When the calcium yttrium lead oxide Ca4Y7PbO16 (C2/m) (dopants on mutually distant sites) is calculated with DFT (PBEsol), the computed energy of the lowest unoccupied state relative to the highest occupied state is 1.504 eV.

When 2H graphite (carbon) is calculated with r2SCAN+rVV10, the computed energy of the lowest unoccupied state relative to the highest occupied state is 0.000 eV.

When a neutral O interstitial in YPd3Se4 (Pm-3n) (32-atom cell) is calculated with HSE06 hybrid DFT (remark: doubtful: the moment doesn't fit the electron count, so bands are partly filled on this k-mesh), the computed energy of the lowest unoccupied state relative to the highest occupied state is 0.000 eV, the total spin magnetic moment of the cell is 1.25 μ_B and the largest on-site spin moment is 0.766 μ_B.

When a neutral tungsten vacancy (next to 6 Te) in W3Se2Te4 (P-6m2) (36-site supercell) is calculated with DFT-LDA, the computed energy of the lowest unoccupied state relative to the highest occupied state is 0.000 eV.

We ran LC-ωPBE on Al substituting for Ge in SrZrGe2O7 (C2) (1 in 6) and found that its computed energy of the lowest unoccupied state relative to the highest occupied state is 7.980 eV, its total spin magnetic moment of the cell is 1 μ_B and its largest on-site spin moment is 0.791 μ_B.

We ran DFT (PBEsol) on a chromium-on-niobium substitution in barium strontium niobium oxide Ba3SrNb2O9 (P-3m1) (1/4 substitution) and found that its computed energy of the lowest unoccupied state relative to the highest occupied state is 0.000 eV.

When a neutral native fluorine interstitial in ruthenium gallium fluoride RuGaF6 (R-3) (32-site supercell) is calculated with vdW-DF-cx, the computed energy of the lowest unoccupied state relative to the highest occupied state is 0.000 eV.

We ran HSE06 hybrid DFT on a bismuth-on-silicon substitution in Mg2GeSiN4 (Pmn2_1) (1/4 substitution) and found that its computed energy of the lowest unoccupied state relative to the highest occupied state is 0.982 eV, its total spin magnetic moment of the cell is 1 μ_B and its largest on-site spin moment is 0.253 μ_B.